Simulation summary

According to r2SCAN meta-GGA, LaYNpO6 [P-31c] has a modulus of the Np atomic spin moment with SO coupling of 0.94 μ_B and a net spin magnetisation including spin-orbit coupling of 0.94 μB per formula unit.

At the r2SCAN meta-GGA level, Cr2NiPt6 [Fmmm] shows a modulus of the Cr atomic spin moment with SO coupling of 2.76 μ_B and a modulus of the Ni atomic spin moment with SO coupling of 0.92 μ_B.